DFT results

formula & case & method & remark & mean length of the stretching bonds [Å] \\
\hline
otherwise H-covered Si(110) & band of the Si-H stretch of SiH bonded to Ge and two Si (one mode per cell) at the reacting site before the step Cl* + H* → HCl(g) (at two bonded surface atoms (Ge-Cl and Ge-H)), 1.3 nm² cell & PBEsol & - & 1.506 \\
amorphous SiO2 with 4.1 OH per nm² & band of the Si-O stretch of OH bonded to Si (mixed with the motion of the slab's own bonds; bend of OH bonded to Si; the lower in wavenumber of 2 such; one mode per cell) at the reacting site after the step O-H* + SiH3(NiPr2) → O-SiH3* + HNiPr2, 1.5 nm² cell & PBEsol & one small patch, and a learned potential made the glass; the product may have lower forms & 1.643 \\